{"compound": "α-cristobalite SiO2(101) slab with single (Q3) silanols at a coverage of 4.9 nm⁻²", "system": "Si atom (in Cl5Si2; bonded to 3 Cl and Si) of the adsorbed product of the step O-H* + Si2Cl6 → O-Si(SiCl3)Cl2* + HCl (SiCl3 = trichlorosilyl), adsorption density 0.61 nm⁻²", "method": "HSE06 ΔSCF on r2SCAN+rVV10 geometries", "remark": "not checked against measurements; the product may have lower forms", "Si 2p3/2 binding energy minus that of Si bonded to 3 Cl and Si in gaseous Si2Cl6 [eV]": -0.40}
{"compound": "amorphous 2:2:1 indium-gallium-zinc oxide", "system": "O atom (bonded to 3 In; 2.62 Å from the defect) at interstitial H (charge -1; as H on metal; nearest metals In at 1.9 Å, In at 1.9 Å, Zn at 3.0 Å, Ga at 3.3 Å and In at 3.4 Å)", "method": "r²SCAN", "remark": "not checked against measurements; a learned potential made the glass; usually not the lowest form at this charge; without the cell's charged background, about 0.2 eV higher per unit of positive charge; with the core hole its sign may differ", "ΔE_B(O 1s, initial state) with respect to the pristine-film O average [eV]": -0.43, "O 1s BE shift (initial state only, same atom, defective minus pristine) [eV]": -0.20}
{"compound": "Na–Ca pair (neutral atoms, isolated)", "system": "lowest-lying state found, unrestricted orbitals", "method": "scalar-relativistic r2SCAN", "expectation value of S² at a separation of 2.6 Å": 0.78, "expectation value of S² at a separation of 2.8 Å": 0.78, "expectation value of S² at a separation of 3 Å": 0.78, "expectation value of S² at a separation of 3.25 Å": 0.78}
{"compound": "Sc–Xe pair (neutral atoms, isolated)", "system": "lowest-lying state found, unrestricted orbitals", "method": "scalar-relativistic LDA", "remark": "unlike r2SCAN's", "number of unpaired electrons (n_α − n_β) at r = 1 Å": 1, "number of unpaired electrons (n_α − n_β) at r = 1.2 Å": 3}
{"compound": "the aqueous reaction H2O2 + Al(OH)2(NHAl(OH)2(H2O))(H2O) → Al(OH)2(OOH)(H2O) + Al(OH)2(NH2)(H2O)", "system": "undissociated molecules at 1 mol/L in pure water, no explicit solvent", "method": "ωB97M-V/C-PCM//B3LYP-D4", "remark": "checked against only a few measurements", "free-energy change ΔG from reactants to products at 25 °C [kJ/mol]": -14.1}
{"compound": "gaseous Ta(SH)2⁺", "system": "rearranged, cation of: bis(sulfanyl)tantalum", "method": "ωB97M-V//ωB97X-D3(BJ)", "spin multiplicity of the lowest electronic state": 1}
{"compound": "rhombohedral LaAlO3", "space_group": "R-3c", "system": "vacancy of O, in its lowest form at each charge", "method": "HSE", "remark": "rough, as the host's stress is far from linear; the supercell may bias an open shell's anisotropy; it may have changed its form; not checked against measurements", "(+1/0) charge transition level above the VBM at -2% biaxial strain in the (001) plane [eV]": 3.869}
{"compound": "sinoite (disilicon dinitride oxide)", "system": "defect pair of a missing N atom and antisite O on the N sublattice, charge -1, spin 1/2, about C1 symmetry, nucleus: N with 3 Si at 1.71 to 1.80 Å, 3.77 Å from the atom with the most spin", "method": "HSE", "p-orbital spin population in the atom's PAW sphere [electrons]": 0.023}
{"compound": "clean Si(001)-(2×1) surface with Ge as the topmost atomic layer", "system": "reaction GeH4(g) → GeH3* + H* (dissociative adsorption) at the two atoms of one dimer (bare Ge and bare Ge), 2.36 nm² surface cell", "method": "rev-vdW-DF2//r2SCAN+rVV10", "remark": "not checked against measurements", "reactant adsorption energy (negative if bound) [eV]": -0.33, "reaction energy with the separated reactants as the zero of energy, to the product [eV]": -1.43}
{"compound": "polar orthorhombic (Pca21) ZrO2 with La on 12.5% of the cation sites and compensating vacancies on 3.12% of the O sites, with the dopants filling adjacent cation planes in turn, normal to the polar phase's b axis", "system": "stress-free, Zr28La4O62 cell", "method": "r2SCAN+rVV10", "mean Z* of La [e]": 4.29, "mean Z* of Zr [e]": 5.32, "mean Z* of O [e]": -2.68}
{"compound": "RhSi(011) surface process NH3* + I* → NH2* + HI* (terminating layer Si, MnP-type crystal, axis order b < a < c)", "method": "harmonic transition-state theory on r2SCAN+rVV10//rev-vdW-DF2", "remark": "the same calculation in rev-vdW-DF2 missed its lab check on barriers", "200 °C forward rate constant per site at unit coverages, log10(k/s⁻¹)": -0.5, "300 °C forward rate constant per site at unit coverages, log10(k/s⁻¹)": 2.0, "400 °C forward rate constant per site at unit coverages, log10(k/s⁻¹)": 3.8, "log10(k_rev/s⁻¹) at 300 °C, per site at unit coverages": 11.4}
{"compound": "layered hexagonal phase of ZnO with a magnesium cation fraction of 50%, constrained to stay flat", "system": "Zn24Mg24O48 SQS supercell, one configuration, coherent with wurtzite (0001) at -1% biaxial strain", "method": "r2SCAN+rVV10", "mean Bader charge on Zn atoms [e]": 1.29, "mean Bader charge on Mg atoms [e]": 1.73, "mean Bader charge on O atoms [e]": -1.51}
{"compound": "dissociation of Zn(GeH3)Cl⁺ into ZnCl and GeH3⁺ in the gas phase", "method": "ωB97M-V//ωB97X-D3(BJ)", "remark": "not checked against measurements", "reaction energy for dissociation at 0 K [eV]": 1.12}
{"compound": "pre-reaction complex of the gas-phase oxidative addition CuCl + CH3OH → CuH(CH3O)Cl", "system": "spin singlet", "method": "PW6B95-D3(BJ)//ωB97X-D3(BJ)", "remark": "not checked against measurements", "H − H(separated reactants) at 298 K [kJ/mol]": -111.1}
{"compound": "surface step MoO2Br2* + H* ⟶ MoO2Br* + HBr* on Mo3Si(110) terminated by Si", "method": "harmonic transition-state theory on optB88-vdW//rev-vdW-DF2", "remark": "the same calculation in rev-vdW-DF2 missed its lab check on barriers; only an estimate, as no saddle converged", "200 °C forward rate constant per site at unit coverages, log10(k/s⁻¹)": -1.7, "300 °C forward rate constant per site at unit coverages, log10(k/s⁻¹)": 1.3, "400 °C forward rate constant per site at unit coverages, log10(k/s⁻¹)": 3.4, "log10(k_rev/s⁻¹) at 300 °C, per site at unit coverages": 8.6}
{"compound": "gas-phase dissociative electron attachment e⁻ + Ti(iPr)Cl3 → Ti(iPr)Cl2⁻ (rearranged) + Cl", "method": "r2SCAN-D4//ωB97X-D3(BJ)", "remark": "not checked against measurements", "0 K thermochemical threshold energy [eV]": 3.25}
{"compound": "O3 on clean monoclinic HfO2(-111)", "system": "non-dissociative adsorption, θ = 0.76 nm⁻²", "method": "r2SCAN+rVV10", "adsorption energy, negative when adsorption is favourable [eV]": -1.31}
{"compound": "unmodified TiN (100) surface", "system": "ordered monolayer of the sulfonic acid C12H26O3S (R-SO3H → RSO3* + ½ H2, R = dodecyl)", "method": "rev-vdW-DF2", "remark": "not checked against measurements; a small difference, which magnifies errors", "reaction energy per additional molecule as coverage goes from 3.20 to 3.74 nm⁻² (negative if favourable) [eV]": -2.6, "reaction energy per additional molecule as coverage goes from 3.74 to 4.48 nm⁻² (negative if favourable) [eV]": -4.0}
{"compound": "silicon-I", "system": "defect pair of a Fe interstitial defect and a Ga substitutional, q = +1, S = 2, approx. Cs point group", "method": "PBEsol on HSE06 geometries", "total spin population on the Fe atoms [electrons]": 2.37, "total spin population on the Ga atoms [electrons]": 0.10, "total spin population on the Si atoms [electrons]": 1.53}
{"compound": "cubic molybdenum (Mo)", "space_group": "Im-3m, No. 229", "system": "Ge_Mo at the 71° mixed 1/2⟨111⟩ dislocation, b = 1/2⟨111⟩, line direction ⟨111⟩, slip plane (110), defect spacing of 8.1 Å along the line", "method": "GGA-PBEsol", "distance between Ge and its closest neighboring atom at the core [angstrom]": 2.47, "Löwdin charge on Ge at the dislocation core [e]": -0.47, "lowest-energy site to core center distance [angstrom]": 1.3, "excess Voronoi volume of its most stable site in the clean dislocation core [%]": -3.4}
{"compound": "bare Ru(0001) surface", "system": "reaction Si(nBu)(OH)3 → C4H11O3Si* + H* (by O-H scission; Si(nBu)(OH)3 = butyltrihydroxysilane), 1.01 nm² supercell", "method": "optB88-vdW//r2SCAN+rVV10", "remark": "r2SCAN+rVV10 missed its lab check on barriers", "surface reaction barrier starting from the adsorbed state [eV]": 0.53, "TS energy relative to separated reactants [eV]": -0.90}
{"compound": "an isolated pair of neutral B and Hf atoms", "system": "lowest electronic state found, head-on collision, by centre-of-mass energy", "method": "scalar-relativistic ωB97M-V", "remark": "not checked against measurements", "internuclear separation at closest approach for E = 1000 eV [angstrom]": 0.4119, "internuclear separation at closest approach for E = 3000 eV [angstrom]": 0.2686}
{"compound": "step in which adsorbed CH3N(CH2)NH2 and adsorbed O react to give adsorbed CH3N(CH)NH2 and adsorbed OH on W(110)", "method": "optB88-vdW//rev-vdW-DF2", "remark": "the same calculation in rev-vdW-DF2 missed its lab check", "E_TS − E_IS, with the reactants adsorbed separately as the initial state [eV]": 1.35}
{"compound": "layered hexagonal phase of AlN with an indium cation fraction of 33.3%, constrained to stay flat", "system": "Al32In16N48 SQS supercell, one configuration, coherent with wurtzite (0001) at 0% biaxial strain", "method": "r2SCAN+rVV10", "mean Bader charge on Al atoms [e]": 2.51, "mean Bader charge on In atoms [e]": 1.61, "mean Bader charge on N atoms [e]": -2.21}